DFT results

At the r²SCAN+rVV10 level, an unsupported 6-cation-layer HfO2 (110) slab cleaved from the tetragonal P42/nmc phase (indexed on a 3.6 × 3.6 × 5.2 Å cell, with 1 × (O replaced by NH) on each face per 26 Å² cell) (remark: not checked against measurements; the film left that phase as it relaxed, and what it became depends on the search) shows a mean QTAIM charge of the cations in cation plane 1 from the surface (top and bottom averaged) of 2.55 e, a mean QTAIM charge of the cations in cation plane 2 from the surface (top and bottom averaged) of 2.66 e and a mean QTAIM charge of the cations in cation plane 3 from the surface (top and bottom averaged) of 2.67 e.

At the r²SCAN+rVV10 level, a free-standing (001) film of 6 cation layers cut from polar orthorhombic (Pca21) Hf0.5Zr0.5O2 (polar axis c, Hf and Zr in alternate planes, with 2 HCl taken up on each face per 26 Å² cell, faces named by its polarization as cut) (remark: not checked against measurements; the film left that phase as it relaxed, and what it became depends on the search) shows a cation Bader charge averaged over cation layer 1 (layer 1 at the positive polar face) of 2.62 e, a cation Bader charge averaged over cation layer 2 (layer 1 at the positive polar face) of 2.67 e, a cation Bader charge averaged over cation layer 3 (layer 1 at the positive polar face) of 2.67 e, a cation Bader charge averaged over cation layer 4 (layer 1 at the positive polar face) of 2.67 e, a cation Bader charge averaged over cation layer 5 (layer 1 at the positive polar face) of 2.67 e and a cation Bader charge averaged over cation layer 6 (layer 1 at the positive polar face) of 2.62 e.

At the r²SCAN+rVV10 level, a free-standing ZrO2 slab (parent phase: polar orthorhombic Pca21, orientation: (010), cation layers: 2) (polar axis c, with 2 × (O replaced by 2 F) on each face per 27 Å² cell) (remark: not checked against measurements; the film left that phase as it relaxed, and what it became depends on the search) shows a mean QTAIM charge of the cations in cation plane 1 from the surface (top and bottom averaged) of 2.79 e.

At the r²SCAN+rVV10 level, an unsupported (001) nanosheet of 6 cation layers taken from the Pbcn polymorph of TiO2 (isostructural with α-PbO2) (indexed on a 4.5 × 5.5 × 4.9 Å cell, bare) (remark: not checked against measurements) shows a mean QTAIM charge of the cations in cation plane 1 from the surface (top and bottom averaged) of 2.29 e, a mean QTAIM charge of the cations in cation plane 2 from the surface (top and bottom averaged) of 2.34 e and a mean QTAIM charge of the cations in cation plane 3 from the surface (top and bottom averaged) of 2.35 e.

At the r²SCAN+rVV10 level, a free-standing (110) film of 8 cation layers cut from cubic (fluorite, Fm-3m) CeO2 (bare) (remark: not checked against measurements) shows a mean QTAIM charge of the cations in cation plane 1 from the surface (top and bottom averaged) of 2.31 e, a mean QTAIM charge of the cations in cation plane 2 from the surface (top and bottom averaged) of 2.38 e, a mean QTAIM charge of the cations in cation plane 3 from the surface (top and bottom averaged) of 2.38 e and a mean QTAIM charge of the cations in cation plane 4 from the surface (top and bottom averaged) of 2.38 e.

At the r²SCAN+rVV10 level, the 8-cation-layer free-standing (100) slab of NaCl-type MgO (Fm-3m) (bare) (remark: not checked against measurements) shows a mean QTAIM charge of the cations in cation plane 1 from the surface (top and bottom averaged) of 1.68 e, a mean QTAIM charge of the cations in cation plane 2 from the surface (top and bottom averaged) of 1.67 e, a mean QTAIM charge of the cations in cation plane 3 from the surface (top and bottom averaged) of 1.67 e and a mean QTAIM charge of the cations in cation plane 4 from the surface (top and bottom averaged) of 1.67 e.

At the r²SCAN+rVV10 level, C2/m β-Ga2O3 as a free-standing (100) film of 6 cation layers (indexed on a 12.2 × 3.0 × 5.8 Å cell, 2×1 cell, with 1 × (O replaced by 2 Cl) on each face per 35 Å² cell) (remark: not checked against measurements) shows a mean QTAIM charge of the cations in cation plane 1 from the surface (top and bottom averaged) of 1.90 e, a mean QTAIM charge of the cations in cation plane 2 from the surface (top and bottom averaged) of 1.95 e and a mean QTAIM charge of the cations in cation plane 3 from the surface (top and bottom averaged) of 1.96 e.

According to r²SCAN+rVV10, a free-standing (100) film of 5 cation layers cut from body-centred tetragonal (P42/mnm) AlN (indexed on a 5.3 × 5.3 × 3.1 Å cell, bare) (remark: not checked against measurements) has a mean QTAIM charge of the cations in cation plane 1 from the surface (top and bottom averaged) of 2.39 e, a mean QTAIM charge of the cations in cation plane 2 from the surface (top and bottom averaged) of 2.42 e and a mean QTAIM charge of the cations in cation plane 3 from the surface (top and bottom averaged) of 2.42 e.